Simulation summary

With ωB97X-D3(BJ), we obtain for the prereaction complex for the ligand exchange BHBr2(g) + AlH3(g) → BH2Br(g) + AlH2Br(g) (spin multiplicity 1) an Al–Br distance (bond formed in the reaction) of 3.60 angstrom and an Al-Br Mayer bond order (bond formed by the reaction) of 0.04.